CSnV2 MAX phase(11-20), 7.7 Å film
functional: rev-vdW-DF2
work function φ: 4.17 eV

SrAuP, (100) film, about 8 Å thick (on the ordered crystal's own axes), with Hg for the outermost Au
functional: HSE06 hybrid DFT
remark: doubtful: this k-mesh is coarse for a metal
work function φ: 3.15 eV

LaSc2Y2, thin (101)-oriented layer, about 12 Å thick (on the ordered crystal's own axes), with Zr for the outermost Sc
functional: GGA-PBEsol
work function φ: 3.08 eV

tetragonal MgPt2Y(110) in P4/mmm, 7.3 Å film
functional: r2SCAN meta-GGA
work function φ: 3.79 eV

tetragonal AgCa5(110) in P4/mmm, 10.7 Å film
functional: r2SCAN meta-GGA
work function φ: 2.80 eV

monoclinic In3Pd7(010) in C2/m, 8.2 Å film
functional: r2SCAN meta-GGA
work function φ: 4.49 eV

tetragonal Fe4MgRh5(110) in P4/mmm, 4.2 Å film
functional: GGA-PBEsol
work function φ: 4.74 eV

tetragonal NbRu2Ti(110) in P4/mmm, 6.5 Å film
functional: r2SCAN meta-GGA
work function φ: 4.55 eV

Nb2CSSe in P3m1, sheet, 2 layers
functional: HSE06+D3(BJ)
remark: doubtful
work function φ: 5.10 eV

MoNi2Si2 in P4/mbm, (100) surface, 10.1 Å film
functional: DFT-LDA
work function φ: 5.41 eV

W2IrPt in P4/mmm, (110) surface, 3.9 Å film
functional: HSE06 hybrid DFT
work function φ: 4.68 eV

SrAu2AgGe, (010) film, about 9 Å thick ({100} on the underlying tetragonal axes), with Pb for the outermost Ge
functional: optB86b-vdW
work function φ: 3.70 eV